Calculated properties

compound & symmetry & functional & result \\
\hline
Pu₂NaCs₃Br₉ & P3̄m1 & r2SCAN+U & states at the Fermi level per eV per atom of its element (Pu 6d) 0.020; states at the Fermi level per eV per atom of its element (Pu 5f) 3.12; states at the Fermi level per eV per atom of its element (Br 4p) 0.028 \\
ZnY₄S₂ & Cmcm & r²SCAN & states at the Fermi level per eV per atom of its element (Y 4d) 1.08; states at the Fermi level per eV per atom of its element (Zn 3d) 0.020; states at the Fermi level per eV per atom of its element (S 3p) 0.074 \\
Al₈Cr₃ & C2/m & r²SCAN & states at the Fermi level per eV per atom of its element (Cr 3d) 0.68; states at the Fermi level per eV per atom of its element (Al 3p) 0.17 \\
Y3MgZn2 & P4/mmm & r²SCAN & states at the Fermi level per eV per atom of its element (Y 4d) 1.25; states at the Fermi level per eV per atom of its element (Zn 3d) 0.020 \\
Cu₄Ni₄Sr₃ & I4̄3m & r²SCAN & states at the Fermi level per eV per atom of its element (Sr 4d) 0.091; states at the Fermi level per eV per atom of its element (Ni 3d) 0.23; states at the Fermi level per eV per atom of its element (Cu 3d) 0.042 \\
FrZn2F6 & P-31m & r²SCAN & states at the Fermi level per eV per atom of its element (Zn 3d) 0.63; states at the Fermi level per eV per atom of its element (F 2p) 0.50 \\
Ni₂₁Si₂B₆ & Fm3̄m & r²SCAN & states at the Fermi level per eV per atom of its element (Ni 3d) 0.62; states at the Fermi level per eV per atom of its element (Si 3p) 0.24; states at the Fermi level per eV per atom of its element (B 2p) 0.17 \\
ZnCu₂Nb & P4/mmm & r²SCAN & states at the Fermi level per eV per atom of its element (Nb 4d) 1.25; states at the Fermi level per eV per atom of its element (Cu 3d) 0.16; states at the Fermi level per eV per atom of its element (Zn 3d) 0.009 \\
ScCo2ZnGe2 & P-3m1 & r²SCAN & states at the Fermi level per eV per atom of its element (Sc 3d) 0.52; states at the Fermi level per eV per atom of its element (Co 3d) 0.98; states at the Fermi level per eV per atom of its element (Zn 3d) 0.019; states at the Fermi level per eV per atom of its element (Ge 4s) 0.026; states at the Fermi level per eV per atom of its element (Ge 4p) 0.26 \\
ZnNbMg₁₄ & P6̄m2 & r²SCAN & states at the Fermi level per eV per atom of its element (Nb 4d) 1.54; states at the Fermi level per eV per atom of its element (Zn 3d) 0.004 \\
GaNb₂N & P6₃/mmc & r²SCAN & states at the Fermi level per eV per atom of its element (Nb 4d) 0.48; states at the Fermi level per eV per atom of its element (Ga 4s) 0.020; states at the Fermi level per eV per atom of its element (Ga 4p) 0.053; states at the Fermi level per eV per atom of its element (N 2p) 0.062 \\
In₃AuMg₆ & P2₁/m & r²SCAN & states at the Fermi level per eV per atom of its element (Au 5d) 0.045; states at the Fermi level per eV per atom of its element (In 5s) 0.094; states at the Fermi level per eV per atom of its element (In 5p) 0.42 \\
Zn₉Pd₂Y & I4₁/amd & r²SCAN & states at the Fermi level per eV per atom of its element (Y 4d) 1.27; states at the Fermi level per eV per atom of its element (Pd 4d) 0.22; states at the Fermi level per eV per atom of its element (Zn 3d) 0.009 \\
PdDySb & P6₃mc & r²SCAN & states at the Fermi level per eV per atom of its element (Dy 5d) 0.13; states at the Fermi level per eV per atom of its element (Pd 4d) 0.033; states at the Fermi level per eV per atom of its element (Sb 5s) 0.003; states at the Fermi level per eV per atom of its element (Sb 5p) 0.055 \\
ScGdGe & I4/mmm & r²SCAN & states at the Fermi level per eV per atom of its element (Gd 5d) 0.40; states at the Fermi level per eV per atom of its element (Gd 4f) 0.005; states at the Fermi level per eV per atom of its element (Sc 3d) 0.72; states at the Fermi level per eV per atom of its element (Ge 4s) 0.004; states at the Fermi level per eV per atom of its element (Ge 4p) 0.086 \\
Zr9Co2P4 & P4/mbm & r²SCAN & states at the Fermi level per eV per atom of its element (Zr 4d) 0.72; states at the Fermi level per eV per atom of its element (Co 3d) 0.41; states at the Fermi level per eV per atom of its element (P 3p) 0.074 \\
Cu6In & R-3 & r²SCAN & states at the Fermi level per eV per atom of its element (Cu 3d) 0.11; states at the Fermi level per eV per atom of its element (In 5s) 0.093; states at the Fermi level per eV per atom of its element (In 5p) 0.46 \\
Ga₃InPt₄Ca₂ & P4̄m2 & r²SCAN & states at the Fermi level per eV per atom of its element (Ca 3d) 0.38; states at the Fermi level per eV per atom of its element (Pt 5d) 0.24; states at the Fermi level per eV per atom of its element (In 5s) 0.062; states at the Fermi level per eV per atom of its element (In 5p) 0.52; states at the Fermi level per eV per atom of its element (Ga 4s) 0.064; states at the Fermi level per eV per atom of its element (Ga 4p) 0.46 \\
SrCaPd2 & P4/mmm & r²SCAN & states at the Fermi level per eV per atom of its element (Sr 4d) 0.36; states at the Fermi level per eV per atom of its element (Ca 3d) 0.26; states at the Fermi level per eV per atom of its element (Pd 4d) 0.16 \\
PbCuY & P6₃mc & r²SCAN & states at the Fermi level per eV per atom of its element (Y 4d) 0.23; states at the Fermi level per eV per atom of its element (Cu 3d) 0.032; states at the Fermi level per eV per atom of its element (Pb 6s) 0.003; states at the Fermi level per eV per atom of its element (Pb 6p) 0.069 \\
Bi₄Ag₃S₈ & C2/m & r²SCAN & states at the Fermi level per eV per atom of its element (Ag 4d) 0.33; states at the Fermi level per eV per atom of its element (Bi 6s) 0.032; states at the Fermi level per eV per atom of its element (Bi 6p) 0.054; states at the Fermi level per eV per atom of its element (S 3p) 0.37 \\
GaPt₄La₂As₃ & P4̄m2 & r²SCAN & states at the Fermi level per eV per atom of its element (As 4p) 0.28 \\
Zn₃Gd₄Si₅ & Pmm2 & r²SCAN & states at the Fermi level per eV per atom of its element (Gd 5d) 0.55; states at the Fermi level per eV per atom of its element (Gd 4f) 0.027; states at the Fermi level per eV per atom of its element (Zn 3d) 0.009; states at the Fermi level per eV per atom of its element (Si 3p) 0.096 \\
Pt₅Rh₅Ru₂ & C2/m & r²SCAN & states at the Fermi level per eV per atom of its element (Ru 4d) 1.34; states at the Fermi level per eV per atom of its element (Rh 4d) 1.31; states at the Fermi level per eV per atom of its element (Pt 5d) 0.88 \\
InNiMg₃ & C2/m & r²SCAN & states at the Fermi level per eV per atom of its element (Ni 3d) 0.34; states at the Fermi level per eV per atom of its element (In 5s) 0.047; states at the Fermi level per eV per atom of its element (In 5p) 0.55 \\
RhSc₄ & I4/m & r²SCAN & states at the Fermi level per eV per atom of its element (Sc 3d) 0.76; states at the Fermi level per eV per atom of its element (Rh 4d) 0.37 \\
Al₃Ag₄Ca₂ & Cmce & r²SCAN & states at the Fermi level per eV per atom of its element (Ca 3d) 0.38; states at the Fermi level per eV per atom of its element (Ag 4d) 0.050; states at the Fermi level per eV per atom of its element (Al 3p) 0.46 \\
PtNiFe₄ & Pmmm & r²SCAN & states at the Fermi level per eV per atom of its element (Fe 3d) 0.52; states at the Fermi level per eV per atom of its element (Ni 3d) 0.42; states at the Fermi level per eV per atom of its element (Pt 5d) 0.26 \\
Hf4Rh2In5 & P2/m & r²SCAN & states at the Fermi level per eV per atom of its element (Hf 5d) 0.54; states at the Fermi level per eV per atom of its element (Rh 4d) 0.33; states at the Fermi level per eV per atom of its element (In 5s) 0.025; states at the Fermi level per eV per atom of its element (In 5p) 0.19 \\
TlPtH₄ & C2/c & r²SCAN & states at the Fermi level per eV per atom of its element (Pt 5d) 0.071; states at the Fermi level per eV per atom of its element (Tl 6s) 0.008; states at the Fermi level per eV per atom of its element (Tl 6p) 0.078; states at the Fermi level per eV per atom of its element (H 1s) 0.021 \\
In₃Pt₄Sr₂ & Cmce & r²SCAN & states at the Fermi level per eV per atom of its element (Sr 4d) 0.33; states at the Fermi level per eV per atom of its element (Pt 5d) 0.22; states at the Fermi level per eV per atom of its element (In 5s) 0.072; states at the Fermi level per eV per atom of its element (In 5p) 0.39 \\
La2PtAuAl6 & P4mm & r²SCAN & states at the Fermi level per eV per atom of its element (La 5d) 0.71; states at the Fermi level per eV per atom of its element (La 4f) 0.084; states at the Fermi level per eV per atom of its element (Pt 5d) 0.19; states at the Fermi level per eV per atom of its element (Au 5d) 0.060; states at the Fermi level per eV per atom of its element (Al 3p) 0.29 \\